Simulation summary

Compound & Symmetry & System & Functional & Remark & Energy relative to the R-3m order with 40% unlike pairs [meV/atom] \\
\hline
SrBi2S4 & R3m & R3m order with 20% unlike pairs & rev-vdW-DF2 & - & 170.4 \\
Ca$_4$As$_2$ClI & R3m & R3m order with 10% unlike pairs & DFT (LDA) & doubtful: it includes the strain energy of another functional's geometry & 261.4 \\
Ca$_4$As$_2$HBr & R-3m & R-3m order with 20% unlike pairs & DFT (r2SCAN) & doubtful: the cell's symmetry or starting geometry may have kept it from a lower structure & 249.4 \\
InBi$_2$Te$_4$ & R3m & R3m order with 10% unlike pairs & r2SCAN+D3(BJ) & - & 17.40 \\